clean (-111)-oriented slab of monoclinic HfO2, reaction Hf(acac)3* + Hacac(g) → Hf(acac)4* + H* (on O) at a top Hf atom (originally bonded to 6 O), cell area 1.31 nm²
functional: ωB97M-V//r2SCAN+rVV10
remark: not checked against measurements; a state may be metastable; crowded by its periodic images
reaction energy of ligand uptake: -1.44 eV

GaF3(01-12) with one added GaF3 unit, reaction Ga* + TMEDA(g) → Ga(TMEDA)* (TMEDA = tetramethylethylenediamine) at the added Ga atom (originally bonded to 6 F), cell area 2.01 nm²
functional: r2SCAN+rVV10
remark: not checked against measurements
reaction energy of ligand uptake: -3.19 eV

HfF4(-111), reaction Hf(CH3)3* + F* + CH4(g) → Hf(CH3)4* + HF(g) at a top Hf atom (originally bonded to 6 F), 1.78 nm² cell
functional: r2SCAN+rVV10
remark: not checked against measurements
reaction energy of ligand uptake: 3.31 eV